When the band of the skeletal bend at CH bonded to two C and Ru (mixed with the bend of CH bonded to two C and Ru; skeletal bend at Ru bonded to five C and N; the higher in wavenumber of 2 such; 2 modes per cell) at the reacting site after the step N-H* + RuCp2 → N-Ru(C5H5)* + CpH on β-Si3N4(0001) with NH2 and NH coverages of 6.0 and 6.0 nm⁻² (slab model with a cell area of 1.5 nm²) is calculated with r²SCAN+rVV10 (remark: such values missed their lab check in r2SCAN+rVV10; the product may have lower forms), the harmonic freq. (intensity-weighted avg.) is 822 cm⁻¹.

When the band of the O-H stretch of OH bonded to Hf (the 2nd highest in wavenumber of 3 such; one mode per cell) at the reacting site before the step Hf-O-H* + SiH(NMe2)3 → Hf-O-SiH(NMe2)2* + HNMe2 (earlier: HfCl4 binds at O-H and loses Cl as HCl, then H2O replaces the grafted group's Cl with OH, releasing HCl (three times)) on α-cristobalite SiO2(101) slab bearing 4.9 single silanols (≡Si-OH) per square nanometer of surface (slab model with a cell area of 1.6 nm²) is calculated with rev-vdW-DF2 (remark: such values missed their lab check in r2SCAN+rVV10), the harmonic frequency is 3728 cm⁻¹.

When the band of the C-H stretch of CH2 bonded to C and N (the 3rd highest in wavenumber of 4 such; one mode per cell) at the reacting site after the step Si-H* + Hf(NEt2)4 → Si-Hf(NEt2)3* + HNEt2 on 2×1-reconstructed (100) face of silicon with one hydrogen atom chemisorbed on every dimer atom (slab model with a cell area of 1.2 nm²) is calculated with rev-vdW-DF2 (remark: the product may have lower forms), the harmonic frequency is 2792 cm⁻¹.

When the band of the symmetric C-F stretch of CF bonded to C and two F (mixed with the skeletal bend at C bonded to C and two O; C-C stretch of C bonded to C and two O; one mode per cell) at the reacting site after the step OH* + CF3COOH → O2CCF3* + H2O on hydroxylated monoclinic HfO2(-111), with 2.3 terminal OH and 2.3 bridging OH per nm² (1.3 nm² cell) is calculated with PBEsol (remark: such values missed their lab check in r2SCAN+rVV10; the product may have lower forms), the harmonic frequency is 833 cm⁻¹.

When a loss peak (mostly the antisymmetric stretch of H bonded to Mo and Si; the lower in wavenumber of 2 such) in the infrared difference spectrum (after less before, reacting groups only, field normal to the surface, 20 cm-1 line width) of the step SiH2Cl* → SiH2* + Cl* (earlier: SiH2Cl2 dissociates at its bond to Cl) on clean Mo(110) surface (slab model with a cell area of 1.1 nm²) is calculated with r²SCAN+rVV10 (remark: such values missed their lab check in r2SCAN+rVV10; the product may have lower forms), the harmonic frequency is 1020 cm⁻¹.